Computed values

| Formula | Symmetry | System | Theory | Ru-O distance (in the most stable configuration found) [Å] |
|---|---|---|---|---|
| Al | Fm-3m | Ru-O pair (Ru on Al's site and interstitial O), 108-site supercell | r2SCAN | 3.37 |